DFT results

Formula  Case  Method  Remark  Net spin on all the As atoms [electrons]  Net spin on all the C atoms [electrons]  Net spin on all the Si atoms [electrons]
4H-silicon carbide  complex of an As-for-Si substitution and Si on the C site, 4H, charge state 0, S = 1/2, hexagonal C and quasi-cubic Si sites, approximately Cs symmetry  HSE06  this charge is never the stable one  0.16  0.51  0.33